DFT results

formula	case	method	remark	average ion-clamped dielectric constant ε_∞
monoclinic (P21/c) HfO2 with Y on 12.5% of the cation sites and compensating vacancies on 3.12% of the O sites, with the dopants clustered on neighbouring sites	σ = 0, Hf28Y4O62 supercell	DFT-PBEsol	not checked against measurements	4.79
cerium-doped tetragonal-phase HfO2 (P42/nmc), doping level 6.25% of cation sites	0 GPa, Hf30Ce2O64 quasirandom supercell, single configuration	DFT-r2SCAN	not checked against measurements	4.89
tetragonal (P42/nmc) ZrO2 with Ce on 12.5% of the cation sites	clamped to the polar phase's (001) plane at -2% biaxial strain, in its own lowest orientation, one quasi-random Zr28Ce4O64 cell	DFT-r2SCAN	not checked against measurements	5.33
t-HfO2:Gd (P42/nmc) with 6.25% Gd on the cation sublattice and 1.56% charge-compensating V_O on the O sublattice	in-plane lattice fixed to the polar phase's (001) plane at +2% biaxial strain, most stable orientation of this phase, one Hf30Gd2O63 special quasirandom structure	DFT (LDA)	not checked against measurements; the tetragonal cell is distorted, and is tetragonal only on average	4.97
tetragonal (P42/nmc) HfO2 with Mg on 3.12% of the cation sites and compensating vacancies on 1.56% of the O sites	clamped to the polar phase's (001) plane at 0% biaxial strain, in its own lowest orientation, one quasi-random Hf31MgO63 cell	r2SCAN+rVV10	not checked against measurements; the tetragonal cell is distorted, and is tetragonal only on average; the atoms moved further after the cell was relaxed, which leaves some stress	4.65
cerium-doped tetragonal-phase HfO2 (P42/nmc), doping level 25% of cation sites	0 GPa, Hf24Ce8O64 quasirandom supercell, single configuration	DFT-HSE06	not checked against measurements; the tetragonal cell is distorted, and is tetragonal only on average; the cell is held, and may deform if free	4.72
t-Hf0.5Zr0.5O2:Ga (P42/nmc) with 6.25% Ga on the cation sublattice and 1.56% charge-compensating V_O on the O sublattice	in-plane lattice fixed to the polar phase's (111) plane at -1% biaxial strain, most stable orientation of this phase, one Hf15Zr15Ga2O63 special quasirandom structure	DFT (LDA)	not checked against measurements; the tetragonal cell is distorted, and is tetragonal only on average	5.29
P21/c ZrO2 co-doped with 12.5% La and 6.25% Ge on the cation sublattice, charge-compensated by vacancies on 3.12% of O sites	0 GPa, Zr26La4Ge2O62 quasirandom supercell, single configuration	DFT-HSE06	not checked against measurements; the monoclinic phase is strongly distorted	4.37